First-principles data

At the r2SCAN molecular dynamics level, the recoil ejection of O from the surface of bare amorphous HfO2 (kick along the outward normal to the O atom, which has 2 O-Hf bonds to the surface and is outermost, 1.19 nm² cell at 0 K, one trajectory after a recoil of 10.46 eV) (remark: a learned potential made the glass) shows an E_⊥(O) at t = 4.93 fs of 8.71 eV, an E_⊥(O) at t = 10.66 fs of 5.61 eV, an E_⊥(O) at t = 16.67 fs of 3.42 eV, an E_⊥(O) at t = 25.9 fs of 2.14 eV, an E_⊥(O) at t = 36.91 fs of 1.50 eV and an E_⊥(O) at t = 49.61 fs of 1.11 eV.
According to r2SCAN molecular dynamics, the recoil ejection of O from the surface of rearranged form of α-cristobalite SiO2(101) with NH2 (kick along the outward normal to the O atom, which has 2 O-Si bonds to the surface and lies 2.29 Å below the highest atom, 1.63 nm² cell at 0 K, one trajectory after a recoil of 12.33 eV) has an E_⊥(O) at t = 4.52 fs of 10.54 eV, an E_⊥(O) at t = 9.71 fs of 6.84 eV, an E_⊥(O) at t = 15.21 fs of 3.98 eV, an E_⊥(O) at t = 23.78 fs of 2.53 eV, an E_⊥(O) at t = 34.28 fs of 1.80 eV and an E_⊥(O) at t = 44.78 fs of 1.46 eV.
At the r2SCAN molecular dynamics level, the recoil ejection of O from the surface of O-modified W(110) (7.1 O nm⁻² added to the bare surface) (kick along the outward normal to the O atom, which has 3 O-W bonds to the surface and is outermost, 0.85 nm² cell at 0 K, one trajectory after a recoil of 7.773 eV) shows an E_⊥(O) at t = 5.77 fs of 6.04 eV, an E_⊥(O) at t = 12.93 fs of 3.16 eV, an E_⊥(O) at t = 23.18 fs of 1.58 eV, an E_⊥(O) at t = 34.53 fs of 0.96 eV and an E_⊥(O) at t = 51.78 fs of 0.59 eV.